First-principles data

At the DD-RSH-CAM with spin-orbit coupling level, Pb2ZrGeO6 (R3m) shows a calculated band-gap energy of 4.03 eV.

At the DFT-r2SCAN level, YScSi2O4N2 (C2/c) shows a G-modulus of 98 GPa and an E-modulus of 244 GPa.

According to isotropic Eliashberg theory in r2SCAN, Hf3ZrC4 (hafnium zirconium carbide) (Pm-3m) has a r2SCAN superconducting transition temperature from isotropic Eliashberg theory of 0.0 K.

At the DFT-HSE06 level, BeTe (F-43m) shows a calculated band-gap energy of 2.66 eV. Experimentally, it has a band gap of 2.8 eV (indirect).

At the DFT-r2SCAN level, CrMnSi4 (P6222) shows a G-modulus of 97 GPa and an E-modulus of 250 GPa.

According to DFT-HSE06, NiGeO3 (R-3) has a calculated min. direct gap of 4.85 eV.

At the DFT-r2SCAN level, ZnGa2GeP4 (I-42m) shows a G-modulus of 57 GPa and an E-modulus of 139 GPa.

According to DFT-r2SCAN, a (1 2 1) slab of NaSrI2Br (Pnma) has an IP of 6.55 eV.

According to DD-r2SCANH, MgTiF6 (magnesium titanium fluoride) (R-3) has a calculated band-gap energy of 10.63 eV.

According to DFT-HSE06, half-Heusler TiNiSi has an n-type Fermi surface complexity factor Nv*K* from HSE06 of 4.2, a HSE06 conduction-band effective mass in the light-mass direction of 0.69 mₑ, a largest principal electron effective mass (HSE06) of 0.69 mₑ, a min[E_CB2(k) − E_CB1(k)] for k near the CBM (HSE06) of 0.93 eV, an assured Fermi surface complexity factor for electrons from HSE06 of 4.2 and an assured HSE06 electron DOS effective mass of 1.78 mₑ.

At the r2SCAN+U level, alpha-Cu(IO3)2 shows a highest magnetic moment on any atom of 0.74 μB, a Js of 0.00 T and an energetic preference for ferromagnetism over the lowest-lying alternative ordering of -1 meV per magnetic atom.

At the r2SCAN, harmonic level, TiNi8Ga3 intermetallic (Immm) shows a lowest optical phonon frequency ω_opt(Γ) in r2SCAN (< 0 if imaginary) of 116 cm-1, a maximum Γ-point phonon frequency ω_max (r²SCAN, no non-analytic term correction) of 279 cm-1, a lowest wavenumber of the cell-doubling phonons calculated with r2SCAN (negative if imaginary) of 66 cm-1, a r2SCAN most negative phonon frequency (0 if no imaginary modes) of 0 cm-1, a max. phonon freq. (r2SCAN) of 288 cm-1 and a mean phonon wavenumber at the r²SCAN level of 193 cm-1.

At the r2SCAN+rVV10 level, K2Cd6Te7 (P42nm) shows a G-modulus of 6 GPa and an E-modulus of 18 GPa.

At the r2SCAN+rVV10 level, a (0001) slab of Cs4BeBi2 intermetallic (R-3m) shows a γ_surf of 0.16 J/m^2.

At the r2SCAN+rVV10 level, a (1 0 0) slab of Cu2Be13Te14 (copper beryllium telluride) (Pm) (remark: may be polar) shows a γ_surf of 0.56 J/m^2.

At the r2SCAN+rVV10 level, Cu2AuTaTe4 (Pma2) shows a V/N of 27.0 Å³ per atom.

According to r2SCAN+rVV10, a (0 0 1) slab of NaLiMo2O2Br2F8 (P-1) has a γ_surf of 0.10 J/m^2.

According to DFT-r2SCAN, Re8CuAl5 (P4/nmm) has a theoretical density of 14.34 g/cc, an energy above the convex hull of competing phases of 4 meV per atom, a cohesive energy per atom of 6.17 eV atom⁻¹ and an electronic DOS g(EF) of 0.40 per eV per atom.

At the HSE06, on the structure from r2SCANh level, YTiTaO6 (P3) shows a high-frequency dielectric constant (HSE06) of 4.27.

According to r2SCANh, of the electrons alone, at long wavelengths, La14Ti12O45 (lanthanum titanium oxide) (P-3) has a double refraction of 0.090 and a refractive index n of 2.287.

According to DFT-r2SCAN, AgIn(SeO4)2 (C2/m) has a G-modulus of 20 GPa and an E-modulus of 52 GPa.

According to DFT-r2SCAN, karrooite (MgTi2O5) (Cmcm) has a calculated band-gap energy of 3.03 eV. Measurements on MgTi2O5 (Cmcm) find a band gap of 3.6 eV (298 K).

At the r2SCAN+rVV10 level, Na3Sc4NbO6N2 (R-3m) shows a lowest principal plasma energy of 0.00 eV, an Ep,mid/Ep,max of the three principal plasma energies of 1, a planar-surface αs of 64 %, a light transmittance τv of a layer of thickness 10 nm under daylight illumination of 76 %, a plasmonic FOM (−Re ε/Im ε) at 633 nm of 0.00 and a R(633 nm) of 11 %.

According to r2SCAN+U, V2Mo2O11 (vanadium molybdenum oxide) (P-1) has an E_f of -2.06 eV atom⁻¹.